the second transition state in the aqueous cleavage of the Si-O bond of SiF3-OSiH3 (a cluster model of SiO2) by H3PO4, no further explicit waters, etchant at 1 mol/L, associative path; at this point: H transfer by ωB97M-V/SMD//B3LYP-D4 => Si-O Wiberg bond order (bond to the leaving group) 0.49, intrinsic atomic orbital charge on the central Si 2.04 e, intrinsic atomic orbital charge on the leaving O -0.92 e
a-Si2N2O terminated by NH2 (1.7 nm⁻²), OH (3.4 nm⁻²) and NH (3.4 nm⁻²), O atom (bonded to Si of the surface) of reacted O2 (split into O (on N) and O (on Si)), at a coverage of 0.85/nm² by PBEsol ΔSCF on r²SCAN+rVV10 geometries (remark: not checked against measurements; one small patch, and a learned potential made the glass; the surface is metastable, as it has a lower form; other products may be lower; less sure, as electrons probably drifted into a level that the hole pulls down) => core-level O 1s binding-energy shift (relative to O bonded to 2 H in gaseous H2O) -5.29 eV
the reaction Zr(MeCp)2* + H* → Zr(MeCp)* + MeCpH* on Al-terminated D023-ZrAl3(110), MeCpH: 1-methylcyclopentadiene by r²SCAN+rVV10//rev-vdW-DF2 (remark: this method puts whole depositions too far uphill) => reaction energy (each species adsorbed separately) 0.00 eV
the reaction Ta((CH3)3CN)(N(CH3)2)2(NH2)* → Ta((CH3)3CN)(N(CH3)2)(NH2)* + N(CH3)2* on N-terminated ε-TaN(10-11) by RPBE//rev-vdW-DF2 (remark: this method puts whole depositions too far uphill) => reaction energy (each species adsorbed separately) -1.09 eV
reactant complex of the gas-phase abstraction Rh(acac)(cod) + CH3 → Rh(cyclo[CH2CH2CHCHCH2CHCHCH])(acac) + CH4, doublet; acac: acetylacetonate, cod: 1,5-cyclooctadiene by ωB97M-V//ωB97X-D3(BJ) (remark: not checked against measurements) => enthalpy at 298 K relative to the separated reactants -39.1 kJ/mol
gaseous InMe2(OSiMe3), name: dimethyl(trimethylsiloxo)indium by binary-encounter-Bethe (BEB) theory on G0W0 levels//ωB97X-D3(BJ) (remark: not checked against measurements) => total electron-impact ionization cross section at 70 eV 25.9 Å², total electron-impact ionization cross section at 100 eV 25.2 Å², total electron-impact ionization cross section at 200 eV 20.0 Å², total electron-impact ionization cross section at 500 eV 11.9 Å², total electron-impact ionization cross section at 1000 eV 7.22 Å²
sapphire (Al2O3), Ge-Mg pair (Ge_Al–Mg_Al), charge -1, spin 1/2, about C3 symmetry, nucleus: Al with 6 O at 1.85 to 2.00 Å, 3.53 Å from the atom with the most spin, mean of 3 alike by DD-PBE0 on HSE06 geometries (remark: this charge is never the stable one; the isotropic part lacks core polarization) => isotropic ²⁷Al hyperfine coupling a 2.63 MHz, axial ²⁷Al hyperfine coupling b (A∥ = a + 2b) 0.69 MHz
Ru(chd)(CO)3 adsorbed on Ru(10-15) precovered with 1.2 chd per nm², 1.69 nm² cell, chd: 1,3-cyclohexadiene by rev-vdW-DF2 (remark: this method missed its lab check on clean surfaces; an adsorbed state may be short-lived) => adsorption energy (negative if bound) -3.85 eV
gaseous Sn(CH2Ph)Cl3, name: (benzyl)trichlorotin by G0W0@ωB97X-D3(BJ)//ωB97X-D3(BJ) (remark: not checked against measurements) => binding energy of occupied level 8 (counted from the highest, with levels of like energy grouped) 13.5 eV, binding energy of occupied level 9 (counted from the highest, with levels of like energy grouped) 13.7 eV, binding energy of occupied level 10 (counted from the highest, with levels of like energy grouped) 14.5 eV, binding energy of occupied level 11 (counted from the highest, with levels of like energy grouped) 14.8 eV, binding energy of occupied level 12 (counted from the highest, with levels of like energy grouped) 16.0 eV, binding energy of occupied level 13 (counted from the highest, with levels of like energy grouped) 16.8 eV
intermediate in the aqueous cleavage of the Sn-N bond of SnF3-NHSn(OH)3 (a cluster model of the oxidised surface of a nitride of Sn) by HF with H3O⁺, 3 further explicit waters, etchant at 1 mol/L, its parts already together, a path on which the metal first binds the new group; at this point: with the bond whole and a new group other than water on the metal by B3LYP-D4/C-PCM => Sn-N distance (bond to the leaving group) 2.175 Å, Sn-O distance (new bond) 2.143 Å, angle between the new bond and the bond to the leaving group 96 degrees
third TS in the aqueous-phase acid hydrolysis of the Si-O bond of Si(OH)2F-OSi(OH)3 (a cluster model of SiO2) with H3O⁺, 4 further explicit waters, etchant at 1 mol/L, associative path; at this point: H transfer by B3LYP-D4/C-PCM => Si-O distance (bond to the leaving group) 1.877 Å, magnitude of the imaginary frequency 542 cm-1
reaction Ir(EtCp)(cod)* → Ir(cyclo[CCH2CH2CHCHCH2CH2CH])(EtCp)* + H* on Ir(211), cod: 1,5-cyclooctadiene by harmonic transition-state theory on rev-vdW-DF2 (remark: this method missed its lab check on barriers; an adsorbate's ring lies on the surface, and has nearly left its metal) => log10 of the forward rate constant in s⁻¹ (200 °C) 11.9, log10 of the forward rate constant in s⁻¹ (300 °C) 12.2, log10 of the forward rate constant in s⁻¹ (400 °C) 12.4, log10 of the backward rate constant in s⁻¹ (300 °C, per site at unit coverages) -3.3
monoclinic Ga2O3, C-Fe pair (C_O–Fe_Ga), charge +1, spin 2, on the Ga site with 6 O at a mean 2.00 Å and the O site with 3 Ga at a mean 1.87 Å, about Cs symmetry, nucleus: O with 3 Ga at 1.87 to 2.09 Å and 1 Fe at 2.01 Å, 2.01 Å from the atom with the most spin by HSE (remark: may be spin-contaminated) => principal ¹⁷O hyperfine value (smallest in size) -8.11 MHz, principal ¹⁷O hyperfine value (middle in size) -8.74 MHz, principal ¹⁷O hyperfine value (largest in size) -19.2 MHz, core-polarization part of the isotropic ¹⁷O hyperfine coupling 3.03 MHz
ordered Hf0.5Zr0.5O2 (#7), Al-La pair (Al_Hf–La_Zr), polar orthorhombic phase, Hf and Zr in alternate (001) planes, charge -1, spin 1/2, about C1 symmetry, nucleus: Zr with 7 O at 2.06 to 2.28 Å, 2.14 Å from the atom with the most spin by r²SCAN on HSE06 geometries (remark: this charge is never the stable one; the isotropic part is numerically unsure by about 3 MHz; the isotropic part lacks core polarization; in a test radical the isotropic part was over 25% off the all-electron value) => isotropic ⁹¹Zr hyperfine coupling a 11.6 MHz
zinc blende GaAs, Be-O pair (Be_Ga–O_As), charge -1, spin 1/2, about Cs symmetry, nucleus: Ga with 4 As at 2.45 to 2.46 Å, 4.05 Å from the atom with the most spin, mean of 2 alike by PBEsol on HSE06 geometries (remark: this charge is never the stable one; the isotropic part lacks core polarization) => isotropic ⁶⁹Ga hyperfine coupling a 133 MHz, axial ⁶⁹Ga hyperfine coupling b (A∥ = a + 2b) 4.55 MHz
SiO2 layer on the (110) surface of silicon, interstitial O (charge 0; 0.7 Å into the Si from the interface; nearest its centre are O at 0.0 Å, Si at 1.6 Å and Si at 1.6 Å) in a stack by PBEsol on HSE06 geometries (remark: atoms' shifts narrowly missed their lab check; one small model of the interface) => initial-state Si 2p binding-energy shift caused by the defect (one atom 1.6 Å from the defect's centre, the lower in value of 2 sorts there) 0.07 eV, initial-state Si 2p binding-energy shift caused by the defect (one atom 1.6 Å from the defect's centre, the higher in value of 2 sorts there) 0.41 eV, initial-state O 1s binding-energy shift caused by the defect (one atom 2.5 Å from the defect's centre) -0.08 eV, initial-state Si 2p binding-energy shift caused by the defect (one atom 2.8 Å from the defect's centre) -0.13 eV, initial-state Si 2p binding-energy shift caused by the defect (one atom 3.0 Å from the defect's centre) -0.26 eV, initial-state Si 2p binding-energy shift caused by the defect (one atom 3.1 Å from the defect's centre) -0.15 eV
amorphous indium gallium oxide with an atomic In:Ga ratio of 2:1, In atom (bonded to 6 O at 2.07 to 2.24 Å), no defects, quench #4 by r²SCAN with semicore states (remark: such values missed their lab check, which had only other elements; a learned potential made the glass) => quadrupole coupling C_Q of ¹¹⁵In 227 MHz
amorphous indium zinc oxide with an atomic In:Zn ratio of 5:1, O atom (bonded to 4 In; 3.35 Å from the defect) at interstitial H (charge -1; as H on metal; nearest metals In at 1.8 Å, In at 1.9 Å, In at 3.0 Å, In at 3.5 Å and Zn at 3.6 Å) by LAK on r²SCAN geometries (remark: such values missed their lab check; a learned potential made the glass; usually not the lowest form at this charge) => quadrupole coupling C_Q of ¹⁷O 1.08 MHz
zinc blende SiC, Fe atom occupying a Si lattice site, spin magnetic moments of 3 and 4 μB in charge states +1 and 0, respectively by r²SCAN + one-dimensional multiphonon theory with HSE06 coupling (remark: a lower electronic state was found; from an extrapolated curve; such values missed their lab check badly, and real capture can be far faster) => direct multiphonon capture cross-section at 300 K (hole capture at charge 0) 2e-15 cm²
NiSi2 (#225), single additional Ge atom, in a Si site, the original Si pushed off it by RPBE (remark: not checked against measurements; a lower pair with a displaced host atom isn't counted; the real crystal may never be dilute in its defects; may not be converged with the cell's size) => formation energy relative to that of Ge's most stable site (extreme Ni-rich limit, where a native defect costs no energy) 3.55 eV, formation energy relative to that of Ge's most stable site (extreme Si-rich limit, where a native defect costs no energy) 2.90 eV, formation energy relative to that of Ge's most stable site (chemical potentials midway between their two extremes) 3.22 eV
Nb-O bond breaking by HF2⁻(aq) in Nb2O5 modeled as a NbO(OH)2-ONbO(OH)2 cluster, 3 extra explicit H2O, [etchant] = 1 M, incoming ligand coordinates to the metal first by ωB97M-V/C-PCM//B3LYP-D4 (remark: this method missed its lab check; rough, as its top isn't a saddle; the metal has fewer neighbors than in many solids, so may react far more easily than its film; the metal may hold too few waters; ωB97M-V's barriers on metals are below measured ones; forms with a further bridge, which can be much lower, were left out) => log10 of the Eyring rate per bond in s⁻¹ (25 °C, 1 mol/L of etchant) 1.6
H-terminated Ge0.875Sn0.125(001)-(2×1) apart from the reaction site, pseudomorphically strained to Ge (−1.9%), reaction SiH2Cl2(g) → SiH2Cl* + Cl* (dissociative adsorption) at the two atoms of one dimer (bare Ge and bare Ge), in-plane supercell area 2.56 nm² by HSE06-D3(BJ)//r²SCAN+rVV10 (remark: not checked against measurements; one random arrangement of the alloy) => adsorption energy before reaction (negative if bound) -0.61 eV, reaction energy (from the separated reactants to the product) -1.75 eV
6-fold site of α-AlF3(01-12), reaction AlCl* + F* + HCl(g) → AlCl2* + HF(g) at a top Al atom (originally bonded to 6 F), 1.92 nm² slab cell by ωB97M-V//r²SCAN+rVV10 (remark: not checked against measurements; a state may be metastable) => reaction energy of the ligand's uptake 0.85 eV
amorphous indium gallium oxide with an atomic In:Ga ratio of 1:1, O atom (bonded to 1 In and 2 Ga; 2.97 Å from the defect) at an O vacancy (charge 0; the missing O was bonded to 3 Ga; nearest metals Ga at 1.5 Å, Ga at 1.6 Å, Ga at 2.4 Å, In at 3.4 Å and Ga at 3.4 Å) by HSE06 on r²SCAN geometries (remark: such values missed their lab check; a learned potential made the glass) => quadrupole coupling C_Q of ¹⁷O 5.62 MHz
Pca2_1 Hf0.5Zr0.5O2(111) ferroelectric capacitor with Pt(111) electrodes under short-circuit boundary conditions, single-domain ordered-alloy film of 8 cation layers, abrupt interfaces, fcc-Pt coherently strained to the film, cubic fluorite as the polarization reference by RPBE on r²SCAN+rVV10 geometries (remark: not checked against measurements; an electrode reconstructed) => out-of-plane electric field in the film (negative if it opposes the polarization) -0.1 MV/cm
diamond cubic Si (#227), Au-Sn pair (Au_Si–Sn_Si), spin magnetic moments of 2 and 1 μB in charge states +1 and 0, respectively by r²SCAN (remark: the spin is unsure; a lower electronic state was found; such values missed their lab check) => relaxation energy (charge +1, from the geometry of charge 0) 0.11 eV, Huang Rhys factor (charge +1, from the geometry of charge 0) 7.6, effective phonon energy (charge +1, along the +1/0 configuration coordinate) 15 meV, relaxation energy (charge 0, from the geometry of charge +1) 0.09 eV, Huang Rhys factor (charge 0, from the geometry of charge +1) 6.3, effective phonon energy (charge 0, along the +1/0 configuration coordinate) 15 meV
a-SiO2 on a-InGaZnO4 (model 2), added N atom (bonded to 2 O at 1.20 to 1.26 Å and 1 Zn at 2.01 Å; 1.6 Å into the amorphous InGaZnO4 from the interface) at N on O's site with added H (charge +6; 0.2 Å into the amorphous InGaZnO4 from the interface) in a stack by HSE (remark: one small model of the interface; includes a wider rearrangement of the stack; an unsure alignment) => intrinsic-atomic-orbital (IAO) charge of N (ground state) 0.23 e
ClF3* on bixbyite Y2O3(111) fluorinated with 3.1 bridging F per nm², coverage 0.52 × 10¹⁴ cm⁻², molecular state by r²SCAN+rVV10 (remark: at best metastable, as a reacted form is lower in r2SCAN+rVV10) => shortest bond from adsorbate F to surface Y 2.37 Å, shortest bond from adsorbate Cl to surface O 1.86 Å, largest change in Cl-F bond length on adsorption 0.192 Å
beta-Si3N4 (#176), Rh atom occupying a Si lattice site, charge 0, spin 1/2, about Cs symmetry, nucleus: N with 2 Si at 1.69 to 1.71 Å and 1 Rh at 1.95 Å, 1.95 Å from the atom with the most spin, mean of 2 alike by r²SCAN on HSE06 geometries => quadrupole coupling eQVzz/h of ¹⁴N -2.65 MHz, net spin on the atom (in its Voronoi cell) 0.094 electrons
lanthanum interstitial in amorphous Pd80Si20, starting positions at the largest voids, after relaxation, mean over sites by PBEsol on r²SCAN geometries (remark: not checked against measurements; a learned potential made the glass; other atoms move most in some hops) => solution energy at the easiest hop's saddle (against bulk La) -0.73 eV
gas-phase bond fission of TaF5(OH2) yielding TaF4(OH2) + F by CCSD(T)//ωB97X-D3(BJ) (remark: not checked against measurements) => bond dissociation energy at 0 K 6.29 eV
Al(CH3)3* on N(CH3)2-precovered Mo(321), 3.6 N(CH3)2 nm⁻², slab cell with a surface area of 1.11 nm² by RPBE//rev-vdW-DF2 (remark: the same calculation in rev-vdW-DF2 missed its lab check on clean surfaces; the layer rearranges into a higher form than its reference, and a lower one may exist; an adsorbed state may be short-lived; it may split as it lands) => adsorption energy (negative if bound) 1.77 eV, change in adsorption energy from the clean surface (positive if weaker) 3.06 eV